Formula	Space group	Case	Method	Remark	Result
GeSi3C3Sn	P3m1, #156	-0.8% uniaxial strain along [11-20]	GGA-PBE	-	density of states within about 0.2 eV of the Fermi level 0.135 states/eV per atom; energy relative to the unstrained cell 0.576 meV/atom; uniaxial stress, positive in tension -1.346 GPa
Ga2SeS	P-6m2, #187	-1.2% biaxial strain in the (0001) plane	GLLB-SC	-	computed smallest direct gap 2.593 eV
RbZnScN2	P-4m2, #115	-	GGA-PBE	doubtful	hole mass (harmonic mean over directions) 1.551 m_e
cubic BaTiO3	Pm-3m, #221	+2% uniaxial strain along [001], other dimensions held	PBEsol+U	doubtful	hole mass (harmonic mean over directions) 1.087 m_e
Ga2Al2P3As	Amm2, #38	-	GW (G₀W₀@PBE)	-	computed smallest direct gap 2.099 eV
In2PAs	P-4m2, #115	-	GW (G₀W₀@PBE)	-	computed smallest direct gap 0.630 eV
CsKO	F-43m, #216	+1.6% biaxial strain in the (111) plane, other dimensions held	PBE0	-	computed band gap 3.74 eV
Cd2SeTe	P3m1, #156	-	GGA-PBE	-	formation energy -0.50 eV per atom